Al3Ga5P3As4Sb in Pm
functional: LAK
remark: doubtful: it includes the strain energy of another functional's geometry
energy of mixing from Ga8P3As4Sb and Al8P3As4Sb in the Pm structure: 6.759 meV/atom